Computed values

Task: estimate the ωB97M-V//ωB97X-D3(BJ) result for the gas-phase dissociative electron attachment e⁻ + SnCl3(dmae) → SnCl3⁻ + dmae (dmae: 2-dimethylaminoethoxo) (remark: not checked against measurements).
Answer: thermochemical threshold energy at 0 K -0.36 eV

Q: What does CCSD(T)//ωB97X-D3(BJ) give for the gas-phase ion-pair formation e⁻ + Si(vinyl)Cl → Si(vinyl)⁺ + Cl⁻ + e⁻ (remark: not checked against measurements)?
A: The thermochemical threshold energy at 0 K is 7.78 eV.

Task: estimate the ωB97M-V//ωB97X-D3(BJ) result for the gas-phase dissociative electron attachment e⁻ + AsCl2(NEt2) → AsCl(NEt2)⁻ + Cl (remark: not checked against measurements).
Answer: thermochemical threshold energy at 0 K 1.89 eV

Q: What does ωB97M-V//ωB97X-D3(BJ) give for the gas-phase ion-pair formation e⁻ + PhNO2 → C6H4NO2⁺ (SMILES O=[N+]([O-])c1[c]cccc1) (rearranged) + H⁻ + e⁻ (parent molecule: nitrobenzene) (remark: not checked against measurements)?
A: The thermochemical threshold energy at 0 K is 11.71 eV.

Q: What does PBE0-D3(BJ)//ωB97X-D3(BJ) give for the gas-phase dissociative electron attachment e⁻ + GaMe2(SiMe3) → GaMe2 + SiMe3⁻ (remark: not checked against measurements)?
A: The thermochemical threshold energy at 0 K is 2.13 eV.

Q: What does ωB97M-V//ωB97X-D3(BJ) give for the gas-phase dissociative electron attachment e⁻ + MoMeCl2 → MoCl2 + CH3⁻ (remark: not checked against measurements)?
A: The thermochemical threshold energy at 0 K is 2.41 eV.

Task: estimate the PBE0-D3(BJ)//ωB97X-D3(BJ) result for the ionizing electron–ReO₂(NH₂) collision producing ReO₂ + NH₂⁺ + 2e in the gas phase (remark: not checked against measurements).
Answer: thermochemical threshold energy at 0 K 15.65 eV

Q: What does r2SCAN-D4//ωB97X-D3(BJ) give for the gas-phase dissociative electron attachment e⁻ + SiEt2Cl2 → SiEtCl2 + C2H5⁻ (remark: not checked against measurements)?
A: The thermochemical threshold energy at 0 K is 3.89 eV.

Q: What does B2GP-PLYP-D3(BJ)//ωB97X-D3(BJ) give for the gas-phase dissociative electron attachment e⁻ + OsO2F2 → OsOF2 + O⁻ (remark: not checked against measurements)?
A: The thermochemical threshold energy at 0 K is 3.51 eV.

Q: What does r2SCAN-D4//ωB97X-D3(BJ) give for the gas-phase ion-pair formation e⁻ + SiMe3(vinyl) → SiMe2(vinyl)⁺ + CH3⁻ + e⁻ (remark: not checked against measurements)?
A: The thermochemical threshold energy at 0 K is 9.90 eV.

Q: What does ωB97M-V//ωB97X-D3(BJ) give for the gas-phase dissociative electron attachment e⁻ + AlF2(NH2) → AlF2 + NH2⁻ (remark: not checked against measurements)?
A: The thermochemical threshold energy at 0 K is 4.00 eV.

Task: estimate the ωB97M-V//ωB97X-D3(BJ) result for the gas-phase dissociative ionization e⁻ + Rh(hfac)(CO) → Rh(hfac)⁺ + CO + 2 e⁻ (hfac: hexafluoroacetylacetonato) (remark: not checked against measurements).
Answer: thermochemical threshold energy at 0 K 10.02 eV

Task: estimate the ωB97M-V//ωB97X-D3(BJ) result for the gas-phase dissociative electron attachment e⁻ + HfBr(NMe2)3 → Hf(NMe2)3⁻ + Br (remark: not checked against measurements).
Answer: thermochemical threshold energy at 0 K 4.90 eV

Q: What does B2GP-PLYP-D3(BJ)//ωB97X-D3(BJ) give for the electron-impact fragmentation of SiF(SH) gas into the positive ion SiF⁺ and the negative ion SH⁻ (remark: not checked against measurements)?
A: The thermochemical threshold energy at 0 K is 8.84 eV.

Q: What does r2SCAN-D4//ωB97X-D3(BJ) give for the gas-phase ion-pair dissociation e⁻ + WCl₅(C₂H₄) → WCl₄(C₂H₄)⁺ + Cl⁻ + e⁻ (remark: not checked against measurements)?
A: The thermochemical threshold energy at 0 K is 6.97 eV.

Task: estimate the PBE0-D3(BJ)//ωB97X-D3(BJ) result for the gas-phase dissociative ionization e⁻ + Hf(OMe)3(SMe) → Hf(OMe)2(SMe)⁺ + OCH3 + 2 e⁻ (remark: not checked against measurements).
Answer: thermochemical threshold energy at 0 K 11.00 eV

Task: estimate the ωB97M-V//ωB97X-D3(BJ) result for the gas-phase dissociative ionization e⁻ + TeO2Cl → TeO2⁺ + Cl + 2 e⁻ (remark: not checked against measurements).
Answer: thermochemical threshold energy at 0 K 11.98 eV

Task: estimate the r2SCAN-D4//ωB97X-D3(BJ) result for dissociative electron attachment to gas-phase TiO(OH) yielding Ti(OH)⁻ + O (remark: not checked against measurements).
Answer: thermochemical threshold energy at 0 K 6.47 eV

Task: estimate the r2SCAN-D4//ωB97X-D3(BJ) result for the gas-phase dissociative ionization e⁻ + Ta(O)H(OiPr)2 → Ta(O)H(OiPr)⁺ + OiPr + 2 e⁻ (remark: not checked against measurements).
Answer: thermochemical threshold energy at 0 K 12.54 eV

Task: estimate the r2SCAN-D4//ωB97X-D3(BJ) result for the gas-phase ion-pair formation e⁻ + Ru(EtCp)(dmpd) → Ru(dmpd)⁺ + EtCp⁻ + e⁻ (dmpd: 2,4-dimethylpentadienyl) (remark: not checked against measurements).
Answer: thermochemical threshold energy at 0 K 9.17 eV

Q: What does CCSD(T)//ωB97X-D3(BJ) give for the gas-phase dissociative electron attachment e⁻ + BCl3(OMe2) → BCl2(OMe2)⁻ (as loosely held pieces) + Cl (remark: not checked against measurements)?
A: The thermochemical threshold energy at 0 K is 2.70 eV.

Task: estimate the PBE0-D3(BJ)//ωB97X-D3(BJ) result for the gas-phase dissociative electron attachment e⁻ + AsHMe → AsH⁻ + CH3 (remark: not checked against measurements).
Answer: thermochemical threshold energy at 0 K 1.48 eV

Q: What does r2SCAN-D4//ωB97X-D3(BJ) give for the electron-impact fragmentation of ZrH₃(SH) gas into the positive ion ZrH₃⁺ and the negative ion SH⁻ (remark: not checked against measurements)?
A: The thermochemical threshold energy at 0 K is 9.31 eV.

Task: estimate the PBE0-D3(BJ)//ωB97X-D3(BJ) result for the gas-phase dissociative ionization e⁻ + PhOMe → OPh⁺ + CH3 + 2 e⁻ (parent molecule: anisole).
Answer: thermochemical threshold energy at 0 K 11.35 eV

Task: estimate the r2SCAN-D4//ωB97X-D3(BJ) result for the gas-phase dissociative ionization e⁻ + CBrI2 → CI2⁺ + Br + 2 e⁻ (remark: not checked against measurements).
Answer: thermochemical threshold energy at 0 K 10.54 eV

Q: What does PBE0-D3(BJ)//ωB97X-D3(BJ) give for the gas-phase dissociative ionization e⁻ + Si(vinyl)2 → Si(vinyl) + C2H3⁺ + 2 e⁻ (remark: not checked against measurements)?
A: The thermochemical threshold energy at 0 K is 12.20 eV.

Task: estimate the B2GP-PLYP-D3(BJ)//ωB97X-D3(BJ) result for the gas-phase dissociative ionization e⁻ + In(tBu)2 → In(tBu) + tBu⁺ + 2 e⁻ (remark: not checked against measurements).
Answer: thermochemical threshold energy at 0 K 7.40 eV

Task: estimate the B2GP-PLYP-D3(BJ)//ωB97X-D3(BJ) result for the gas-phase ion-pair formation e⁻ + IrF(CO)2 → Ir(CO)2⁺ + F⁻ + e⁻ (remark: not checked against measurements; a ground state's spin is unsure).
Answer: thermochemical threshold energy at 0 K 9.90 eV

Q: What does CCSD(T)//ωB97X-D3(BJ) give for the gas-phase dissociative ionization e⁻ + ZnEt → Zn⁺ + C2H5 + 2 e⁻ (remark: not checked against measurements)?
A: The thermochemical threshold energy at 0 K is 9.89 eV.

Task: estimate the B2GP-PLYP-D3(BJ)//ωB97X-D3(BJ) result for the gas-phase dissociative ionization e⁻ + Ta(NEt)I3 → TaI3 + NEt⁺ (rearranged) + 2 e⁻ (remark: not checked against measurements; a ground state's spin is unsure).
Answer: thermochemical threshold energy at 0 K 13.65 eV

Task: estimate the CCSD(T)//ωB97X-D3(BJ) result for the gas-phase DEA reaction RuF(CO)₂ + e⁻ → Ru(CO)₂ + F⁻ (remark: not checked against measurements).
Answer: thermochemical threshold energy at 0 K 1.37 eV

Q: What does r2SCAN-D4//ωB97X-D3(BJ) give for the gas-phase dissociative ionization e⁻ + ZrOBr2 → ZrBr2⁺ + O + 2 e⁻ (remark: not checked against measurements)?
A: The thermochemical threshold energy at 0 K is 14.68 eV.